Y2Sc3Pd4Si6 [Immm]
functional: DFT (r2SCAN)
total magnetic moment per atom: 0.00 μB/atom